{"formula": "bare Ru(0001)", "case": "tetrakis(dimethylamido)hafnium adsorbed on a full inhibitor layer of HCOOH (bound by HCOOH → CHO2* + ½ H2; 7.6 per nm²), 1.57 nm² cell, gas at 10 Pa", "xc": "transition-state theory on optB88-vdW//r2SCAN+rVV10", "remark": "not checked against measurements; with estimated vibrations", "log10 θeq of the intact molecule at 250 °C, neglecting reactions": -5.4}